Within a study of an altermagnet's splitting in HSE06 (with r²SCAN's k-mesh correction), Cu2 F5 Rb1 (space group C2/c, #15) (remark: from a coarse k-mesh) is found to have a mean altermagnetic spin-splitting energy calculated with the HSE06 hybrid functional of 0.064 eV.
Within a study of an altermagnet's splitting in HSE06 (with r²SCAN's k-mesh correction), Ag2 Mn1 S2 (space group Cc, #9) (remark: from a coarse k-mesh) is found to have a mean altermagnetic spin-splitting energy calculated with the HSE06 hybrid functional of 0.047 eV.
Within a study of an altermagnet's splitting in HSE06 (with r²SCAN+U's k-mesh correction), Br1 Cl1 Co1 (space group I2_12_12_1, #24) (remark: from a coarse k-mesh) is found to have a mean altermagnetic spin-splitting energy calculated with the HSE06 hybrid functional of 0.062 eV.
Within a study of an altermagnet's splitting in HSE06 (with r²SCAN+U's k-mesh correction), ferrous oxide (space group I4_1/acd, #142) (remark: from a coarse k-mesh) is found to have a mean altermagnetic spin-splitting energy calculated with the HSE06 hybrid functional of 0.481 eV.
lead nickelate (space group Pnma, #62) was studied in a study of an altermagnet's splitting in HSE06 (with r²SCAN+U's k-mesh correction), where its mean altermagnetic spin-splitting energy calculated with the HSE06 hybrid functional equals 0.022 eV.
TlCuFe2O4 (space group Fmm2) was studied in a study of an altermagnet's splitting in HSE06 (with r²SCAN+rVV10's k-mesh correction) (remark: from a coarse k-mesh), where its mean altermagnetic spin-splitting energy calculated with the HSE06 hybrid functional equals 0.077 eV.
Within a test of r²SCAN+U's magnetic order (no splitting calculated), Ca1 Cl4 Mn1 (space group I4_1/a, #88) is found to have a mean altermagnetic spin-splitting energy calculated with the HSE06 hybrid functional of 0.000 eV.
Within a test of r²SCAN+rVV10's magnetic order (no splitting calculated), Ir1 O6 Rb1 Ta1 (space group Imm2, #44) is found to have a mean altermagnetic spin-splitting energy calculated with the HSE06 hybrid functional of 0.000 eV.
BaRuO4 (space group Cc) was studied in a test of r²SCAN's magnetic order (no splitting calculated), where its mean altermagnetic spin-splitting energy calculated with the HSE06 hybrid functional equals 0.000 eV.
Within a test of r²SCAN+U's magnetic order (no splitting calculated), Fe2 O5 V1 (space group Cmc2_1, #36) is found to have a mean altermagnetic spin-splitting energy calculated with the HSE06 hybrid functional of 0.000 eV.
Cr1 F4 Na1 (space group P-42_1m, #113) was studied in a study of an altermagnet's splitting in HSE06 (with r²SCAN's k-mesh correction), where its mean altermagnetic spin-splitting energy calculated with the HSE06 hybrid functional equals 0.011 eV.
Ca2Ni5O8 (space group Immm) was studied in a test of r²SCAN+U's magnetic order (no splitting calculated), where its mean altermagnetic spin-splitting energy calculated with the HSE06 hybrid functional equals 0.000 eV.
Within a test of r²SCAN+U's magnetic order (no splitting calculated), F5 Mn2 O1 V1 (space group Pmn2_1, #31) is found to have a mean altermagnetic spin-splitting energy calculated with the HSE06 hybrid functional of 0.000 eV.
LiOsO2F2 (space group P2/c) was studied in a test of r²SCAN's magnetic order (no splitting calculated), where its mean altermagnetic spin-splitting energy calculated with the HSE06 hybrid functional equals 0.000 eV.
Within a study of an altermagnet's splitting in HSE06 (with r²SCAN+U's k-mesh correction), dicalcium ferrite (space group Pnma, #62) (remark: from a coarse k-mesh) is found to have a mean altermagnetic spin-splitting energy calculated with the HSE06 hybrid functional of 0.009 eV.
Within a study of an altermagnet's splitting in HSE06 (with r²SCAN+rVV10's k-mesh correction), H1 K1 O6 Os2 (space group Cc, #9) is found to have a mean altermagnetic spin-splitting energy calculated with the HSE06 hybrid functional of 0.072 eV.
manganese(II) iodate (space group P2_1, #4) was studied in a study of an altermagnet's splitting in HSE06 (with r²SCAN's k-mesh correction) (remark: from a coarse k-mesh), where its mean altermagnetic spin-splitting energy calculated with the HSE06 hybrid functional equals 0.036 eV.
LiFeCl4 (space group P-42c) was studied in a study of an altermagnet's splitting in HSE06 (with r²SCAN+rVV10's k-mesh correction), where its mean altermagnetic spin-splitting energy calculated with the HSE06 hybrid functional equals 0.065 eV.
ramsdellite MnO2 (space group Pnma) was studied in a study of an altermagnet's splitting in HSE06 (with r²SCAN+U's k-mesh correction) (remark: from a coarse k-mesh), where its mean altermagnetic spin-splitting energy calculated with the HSE06 hybrid functional equals 0.038 eV.
Within a study of an altermagnet's splitting in HSE06 (with r²SCAN+U's k-mesh correction), FePdF6 (space group C2/c) is found to have a mean altermagnetic spin-splitting energy calculated with the HSE06 hybrid functional of 0.115 eV.
Within a test of r²SCAN+U's magnetic order (no splitting calculated), Mn2HF3 (space group Cc) is found to have a mean altermagnetic spin-splitting energy calculated with the HSE06 hybrid functional of 0.000 eV.
Cu1 Fe1 O5 P1 (space group C2/c, #15) was studied in a study of an altermagnet's splitting in HSE06 (with r²SCAN+rVV10's k-mesh correction), where its mean altermagnetic spin-splitting energy calculated with the HSE06 hybrid functional equals 0.086 eV.
Within a study of an altermagnet's splitting in HSE06 (with r²SCAN's k-mesh correction), Li3 O4 Os1 (space group Fdd2, #43) is found to have a mean altermagnetic spin-splitting energy calculated with the HSE06 hybrid functional of 0.113 eV.
Cr1 Mn1 O6 Y2 (space group P2_1/c, #14) was studied in a test of r²SCAN+U's magnetic order (no splitting calculated), where its mean altermagnetic spin-splitting energy calculated with the HSE06 hybrid functional equals 0.000 eV.
Within a study of an altermagnet's splitting in HSE06 (with r²SCAN+rVV10's k-mesh correction), Cl6 Cu1 Na2 Ni1 (space group P2_1/c, #14) (remark: from a coarse k-mesh) is found to have a mean altermagnetic spin-splitting energy calculated with the HSE06 hybrid functional of 0.021 eV.
Within a study of an altermagnet's splitting in HSE06 (with r²SCAN's k-mesh correction), Mn2 N3 Si1 (space group Cc, #9) (remark: from a coarse k-mesh) is found to have a mean altermagnetic spin-splitting energy calculated with the HSE06 hybrid functional of 0.035 eV.
Ag1 Cu1 F4 (space group P2_1/c, #14) was studied in a test of r²SCAN+rVV10's magnetic order (no splitting calculated), where its mean altermagnetic spin-splitting energy calculated with the HSE06 hybrid functional equals 0.000 eV.
KMn2NS (space group I4mm) was studied in a study of an altermagnet's splitting in HSE06 (with r²SCAN+rVV10's k-mesh correction), where its mean altermagnetic spin-splitting energy calculated with the HSE06 hybrid functional equals 0.580 eV.
CaMnO3 (space group Pnma) was studied in a study of an altermagnet's splitting in HSE06 (with r²SCAN+U's k-mesh correction), where its mean altermagnetic spin-splitting energy calculated with the HSE06 hybrid functional equals 0.023 eV.
Within a test of r²SCAN+U's magnetic order (no splitting calculated), Ba4 Fe1 O8 Ta1 (space group Cmmm, #65) is found to have a mean altermagnetic spin-splitting energy calculated with the HSE06 hybrid functional of 0.000 eV.
Within a study of an altermagnet's splitting in HSE06 (with r²SCAN+U's k-mesh correction), Rh2O3(II)-type iron sesquioxide (space group Pbcn, #60) is found to have a mean altermagnetic spin-splitting energy calculated with the HSE06 hybrid functional of 0.046 eV.
Within a test of r²SCAN+U's magnetic order (no splitting calculated), H1 Mn1 Ni1 O3 (space group Cmc2_1, #36) is found to have a mean altermagnetic spin-splitting energy calculated with the HSE06 hybrid functional of 0.000 eV.